r²SCAN gives In3PtRhY3Ge [P-6, No. 174] an yttrium electric field gradient (V_zz) of -1.79 ×10²¹ V/m², an electric field gradient asymmetry η at the yttrium nucleus of 0.76, a rhodium electric field gradient (V_zz) of 5.59 ×10²¹ V/m², an electric field gradient asymmetry η at the rhodium nucleus of 0.00, an indium electric field gradient (V_zz) of 12.1 ×10²¹ V/m² and an electric field gradient asymmetry η at the indium nucleus of 0.01. r²SCAN predicts that PdMg5 [Cmmm, No. 65] has a palladium electric field gradient (V_zz) of -0.73 ×10²¹ V/m², an electric field gradient asymmetry η at the palladium nucleus of 0.75, a Pd quadrupolar coupling constant C_Q (absolute value) of 11.6 MHz and a highest NQR transition frequency for Pd of 3.19 MHz. r²SCAN predicts that NiCuAs [P4/nmm] has a nickel electric field gradient (V_zz) of 1.65 ×10²¹ V/m², an electric field gradient asymmetry η at the nickel nucleus of 0.00, a Ni quadrupolar coupling constant C_Q (absolute value) of 6.46 MHz, a highest NQR transition frequency for Ni of 3.23 MHz, a copper electric field gradient (V_zz) of -2.89 ×10²¹ V/m² and an electric field gradient asymmetry η at the copper nucleus of 0.00. r²SCAN gives Mg2Cu2Zn [Immm] a magnesium electric field gradient (V_zz) of -0.80 ×10²¹ V/m², an electric field gradient asymmetry η at the magnesium nucleus of 0.43, a Mg quadrupolar coupling constant C_Q (absolute value) of 3.86 MHz, a highest NQR transition frequency for Mg of 1.12 MHz, a copper electric field gradient (V_zz) of -4.44 ×10²¹ V/m² and an electric field gradient asymmetry η at the copper nucleus of 0.93.